When grain boundary diffusion of Ti in bcc Mo along the Σ3(112)[11̄0] symmetric tilt boundary is calculated with r2SCAN (remark: this method missed its lab check), the solute segregation energy from the preferred site in bulk molybdenum (negative for binding) is 0.12 eV.